First-principles data

bare TiN(100), reaction HfCp2Cl2 → Hf(C5H5)2Cl* + Cl* (HfCp2Cl2 = dichlorobis(cyclopentadienyl)hafnium), 1.16 nm² cell by r2SCAN+rVV10 => partial charge of the reacting Ti atom at the transition state from Bader analysis 1.77 e, partial charge of the reacting N atom at the transition state from Bader analysis -1.75 e, partial charge of the reacting Hf atom at the transition state from Bader analysis 1.85 e, partial charge of the reacting Cl atom at the transition state from Bader analysis -0.74 e